DFT results

* strontium titanium platinum oxide (Sr$_{2}$TiPtO$_{6}$) (I4/m): r²SCAN (remark: doubtful) effective mass of electrons 0.38 mₑ
* rubidium thallium chloride (Rb$_{2}$TlCl$_{5}$) (I4mm): GGA-PBEsol effective mass of electrons 0.55 mₑ
* chalcopyrite cadmium tin diphosphide, (100) in-plane biaxial strain of +2%: TASK effective mass of electrons 0.11 mₑ [experimental value: unstrained CdSnP2 (chalcopyrite, I-42d): electron mass 0.036 m_e (300 K)]
* alpha-cristobalite silicon(IV) oxide (P4$_{1}$2$_{1}$2): WC effective mass of electrons 0.54 mₑ [experimental value: SiO2 (amorphous): electron mass 0.5 m_e (film, tunnelling effective mass, thermally grown thin oxide, Fowler-Nordheim tunnelling)]
* Zn$_{2}$Cd$_{2}$Se$_{3}$Te (C2), (001) in-plane biaxial strain of -1%: mBEEF effective mass of electrons 0.12 mₑ
* 4H-germanium carbide, ε_[0001] = -3%, uniaxial: r²SCAN effective mass of electrons 0.34 mₑ
* Hg3Zn5S7Se (P3m1): r²SCAN effective mass of electrons 0.13 mₑ
* tin platinum selenide (SnPt$_{2}$Se$_{6}$) (C2/m), ε_[010] = +1%, uniaxial: r²SCAN+rVV10 effective mass of electrons 0.41 mₑ
* La2CoCrO6 (R-3): HSE (remark: doubtful) effective mass of electrons 0.95 mₑ
* Na₂InBiI₆ (R3): GGA-PBEsol (remark: doubtful) effective mass of electrons 0.53 mₑ
* SnGeSTe (Pm), -1.5% uniaxial strain along [010]: r²SCAN+rVV10 effective mass of electrons 0.30 mₑ
* Zn₆SSeTe₄ (Cm): r²SCAN (remark: doubtful) effective mass of electrons 0.39 mₑ